{"formula": "In₃P₂SBr", "sg": "#31", "xc": "r2SCAN+rVV10", "net spin moment [μ_B/atom]": 0.00}